According to r²SCAN, Ba3SnRe2O9 in P4/mmm has a maximum on-site magnetic moment of 1.21 μB, a saturation magnetic polarisation Js of 0.00 T and an energy of the lowest non-ferromagnetic order relative to the ferromagnetic state of -421 meV per magnetic atom.